At the PBEsol+DMFT level, a slab cut parallel to the (111) plane of Hf$_2$Co$_6$B (thickness: approx. 9 Å, indexing: ordered cell, substitution: Ir for outermost Co) shows a largest lasting moment of a d shell in the paramagnet of 0.324 μB, a largest instantaneous moment of a d shell of 1.436 μB and a mass enhancement of the quasiparticles of 1.399.

According to PBEsol+DMFT, the (010) surface of MnFe3Co [Cm] (5.9 Å film) has a largest lasting moment of a d shell in the paramagnet of 3.102 μB and a largest instantaneous moment of a d shell of 3.379 μB.

According to PBEsol+DMFT, a lithium-on-magnesium substitution (LiMg) in MgLaNi$_2$P$_2$ [P$\bar{3}$m1] (substituted fraction x = 1/4) has a largest lasting moment of a d shell in the paramagnet of 0.061 μB and a largest instantaneous moment of a d shell of 0.961 μB.

At the PBEsol+DMFT level, the Fe$_5$Pt(11$\bar{2}$0) surface [R$\bar{3}$m] (slab thickness = 5.8 Å) (remark: not the ground state) shows a largest lasting moment of a d shell in the paramagnet of 2.763 μB and a largest instantaneous moment of a d shell of 2.912 μB.

According to PBEsol+DMFT, A15 Nb$_3$Ge [Pm$\bar{3}$n] has a largest lasting moment of a d shell in the paramagnet of 0.158 μB and a largest instantaneous moment of a d shell of 1.727 μB.

At the PBEsol+DMFT level, the (001) surface of MoFe4 [I4/mmm] (14.5 Å film) shows a largest lasting moment of a d shell in the paramagnet of 2.747 μB and a largest instantaneous moment of a d shell of 2.906 μB.

According to PBEsol+DMFT, a manganese-on-titanium substitution (MnTi) in TiCu$_2$Al [Fm$\bar{3}$m] (substituted fraction x = 1/8) has a largest lasting moment of a d shell in the paramagnet of 3.571 μB and a largest instantaneous moment of a d shell of 3.700 μB.

At the PBEsol+DMFT level, Cu$_2$FeGe$_3$ [Cmmm] shows a largest lasting moment of a d shell in the paramagnet of 0.534 μB, a largest instantaneous moment of a d shell of 1.781 μB and a mass enhancement of the quasiparticles of 1.366.

At the PBEsol+DMFT level, CoTeMoO$_6$ [P2$_1$2$_1$2] (remark: not the ground state) shows a largest lasting moment of a d shell in the paramagnet of 2.876 μB and a largest instantaneous moment of a d shell of 2.899 μB.

According to PBEsol+DMFT, Ni substituting for Al in Ag9Al2Sn [P4/mmm] (1 in 4) has a largest lasting moment of a d shell in the paramagnet of 0.587 μB and a largest instantaneous moment of a d shell of 1.016 μB.

At the PBEsol+DMFT level, Fe$_4$Pt$_5$ [I4/mmm] shows a largest lasting moment of a d shell in the paramagnet of 2.722 μB and a largest instantaneous moment of a d shell of 2.909 μB.

According to PBEsol+DMFT, Hf$_4$Fe [I4/m] has a largest lasting moment of a d shell in the paramagnet of 0.438 μB, a largest instantaneous moment of a d shell of 1.733 μB and a mass enhancement of the quasiparticles of 1.221.

According to PBEsol+DMFT, TaMo$_2$CrN$_2$ [P4mm] has a largest lasting moment of a d shell in the paramagnet of 2.338 μB and a largest instantaneous moment of a d shell of 2.830 μB.

At the PBEsol+DMFT level, Mg3FeO4 [Pm-3m] shows a largest lasting moment of a d shell in the paramagnet of 3.830 μB and a largest instantaneous moment of a d shell of 3.851 μB.

According to PBEsol+DMFT, Co$_2$BiO$_6$ [P$\bar{3}$1m] has a largest lasting moment of a d shell in the paramagnet of 0.491 μB, a largest instantaneous moment of a d shell of 1.457 μB and a mass enhancement of the quasiparticles of 1.667.

At the PBEsol+DMFT level, SrCuW$_2$O$_8$ [P$\bar{1}$] shows a largest lasting moment of a d shell in the paramagnet of 0.865 μB and a largest instantaneous moment of a d shell of 0.948 μB.

According to PBEsol+DMFT, a nickel-on-cobalt substitution (NiCo) in MnCo$_2$CSn [P4/mmm] (substituted fraction x = 1/12) has a largest lasting moment of a d shell in the paramagnet of 0.900 μB and a largest instantaneous moment of a d shell of 2.117 μB.

According to PBEsol+DMFT, 1T-NbTe$_2$ has a largest lasting moment of a d shell in the paramagnet of 0.182 μB, a largest instantaneous moment of a d shell of 1.772 μB and a mass enhancement of the quasiparticles of 1.144.

At the PBEsol+DMFT level, Co$_2$Ni$_3$Ru [P4/mmm] shows a largest lasting moment of a d shell in the paramagnet of 1.073 μB, a largest instantaneous moment of a d shell of 1.673 μB and a mass enhancement of the quasiparticles of 2.434.

According to PBEsol+DMFT, a neutral Pt-on-S antisite (site 5 of 8) in PtTiNb2S8 [P3m1] (36-atom cell) has a largest lasting moment of a d shell in the paramagnet of 0.246 μB and a largest instantaneous moment of a d shell of 1.681 μB.

At the PBEsol+DMFT level, a neutral Co-on-As antisite (site 1 of 3) in Ca2CoNi3As4 [P-4m2] (30-atom cell) shows a largest lasting moment of a d shell in the paramagnet of 1.384 μB and a largest instantaneous moment of a d shell of 1.733 μB.

According to PBEsol+DMFT, Ti3Au4Al [I4/mmm] has a largest lasting moment of a d shell in the paramagnet of 0.568 μB, a largest instantaneous moment of a d shell of 1.729 μB and a mass enhancement of the quasiparticles of 1.461.

At the PBEsol+DMFT level, VMo$_2$CrN$_4$ [P3m1] shows a largest lasting moment of a d shell in the paramagnet of 0.635 μB and a largest instantaneous moment of a d shell of 1.987 μB.

At the PBEsol+DMFT level, Zr$_2$MoGe$_6$ [C222] shows a largest lasting moment of a d shell in the paramagnet of 0.105 μB, a largest instantaneous moment of a d shell of 1.769 μB and a mass enhancement of the quasiparticles of 1.043.